| Compound | Space group | System | Method | Remark | Result |
|---|---|---|---|---|---|
| B3 aluminum antimonide | - | nitrogen interstitial (Nᵢ) | DD-RSH-CAM | a lower state may be missing; spin-orbit coupling matters here, and is left out; this method missed its lab check | transition level ε(−1/0) measured from the VBM 0.78 eV; transition level ε(−1/0) measured down from the CBM 1.01 eV; transition level ε(−3/−1) measured from the VBM 1.07 eV; transition level ε(−3/−1) measured down from the CBM 0.72 eV |
| 3C-SiC | F-43m | B on Si's site next to B on Si's site, in its lowest form at each charge | HSE | the pair may not be bound; not checked against measurements | transition level ε(−2/−1) measured from the VBM 1.19 eV; pressure coefficient of the energy separation from the VBM up to the (-1/-2) level -11 meV/GPa; pressure coefficient of the energy separation from the (-1/-2) level up to the CBM 8 meV/GPa |